First-principles data

Crystal, Case, Theory, Remark, Segregation energy from an interstitial site in bulk W (negative if bound) [eV]
H impurity at the Σ9 (114)[11̄0] symmetric tilt grain boundary in body-centered cubic W, "one solute per 0.85 nm² of GB, occupying the W site that is most compressed", DFT-r2SCAN, this method missed its lab check; the solute relaxes over 1 Å off that site, 0.92